DFT results

| compound | case | method | remark | result |
|---|---|---|---|---|
| the reaction AlH(CH3)2* + RuF5* → AlH(CH3)2F* + RuF4* on Al-terminated RuAl(100) | - | optB88-vdW//rev-vdW-DF2 | this method puts whole depositions too far uphill | reaction energy relative to isolated adsorbed species, without coadsorbate interactions -2.13 eV |
| amorphous In-Ga-Zn-O (In:Ga:Zn = 1:3:2) | O atom (bonded to 1 In, 1 Ga and 1 Zn; 3.19 Å from the defect) at an O vacancy (charge 0; the missing O was bonded to 1 In and 2 Ga; nearest metals Ga at 1.5 Å, Ga at 1.6 Å, In at 2.7 Å, Zn at 3.3 Å and In at 3.5 Å) | r2SCAN meta-GGA | not checked against measurements; a learned potential made the glass; with the core hole its sign may differ | initial-state O 1s binding energy relative to the average for oxygen in the defect-free film -0.17 eV; initial-state O 1s core-level binding energy shift relative to the same atom in the defect-free structure 0.09 eV |
| OH-terminated amorphous Al2O3 (7.2 OH nm⁻²) | C atom (in C12H33HfN4; bonded to 3 H and C; 3.8 Å above the adsorbate-free surface's top heavy atom; one of 3 alike) of reacted Hf(NEtMe)4 (turned into C12H33HfN4 (with H from the slab, on O)), surface coverage 0.45 nm⁻² | r²SCAN ΔSCF on r²SCAN+rVV10 geometries | not checked against measurements; one small patch, and a learned potential made the glass; the surface is metastable, as it has a lower form; other products may be lower | C 1s photoelectron peak shift on the binding-energy scale, taking C bonded to 3 H and one C in vapor-phase TEMAH as zero 0.00 eV; initial-state part of the C 1s shift (relative to C bonded to 3 H and C in gaseous Hf(NEtMe)4) 0.53 eV; final-state (screening) part of the C 1s shift (relative to C bonded to 3 H and C in gaseous Hf(NEtMe)4) -0.53 eV |
| substitutional Cr on the W site with an adjacent H adatom in freestanding single-layer 2H-WSe2 | - | rev-vdW-DF2 | - | lowest-energy charge state for a mid-gap Fermi level 0.00 e |
| amorphous InGaZnO4 (a-InGaZnO4) | O atom (bonded to 2 Ga and 1 Zn; 3.81 Å from the defect) at interstitial H (charge -1; as H on metal; nearest metals In at 1.9 Å, In at 2.2 Å, Ga at 2.6 Å, Ga at 2.6 Å and Zn at 2.8 Å) | LAK on r²SCAN geometries | such values missed their lab check; a learned potential made the glass; usually not the lowest form at this charge | C_Q(¹⁷O) 4.77 MHz |
| the gas-phase dissociative ionization e⁻ + ZnHEt → ZnH⁺ + C2H5 + 2 e⁻ | - | PBE0-D3(BJ)//ωB97X-D3(BJ) | not checked against measurements | thermodynamic threshold energy at 0 K 10.64 eV |
| the gas-phase ion-pair formation e⁻ + ZrF(NMe2) → ZrF⁺ + NMe2⁻ + e⁻ | - | r²SCAN-D4//ωB97X-D3(BJ) | not checked against measurements; a ground state's spin is unsure | thermodynamic threshold energy at 0 K 10.09 eV |
| (101)-oriented TiO2/SiO2 superlattice in the rutile structure | alternating 1 and 1 cation layers, zero stress, space group P21, axes of the ideal rutile cell | r²SCAN+rVV10 | not checked against measurements; undoped rutile TiO2 comes out much too soft | mean Ti polar displacement along the a axis 0.000 angstrom; average polar displacement of Ti along b 0.082 angstrom; average polar displacement of Ti along c 0.000 angstrom |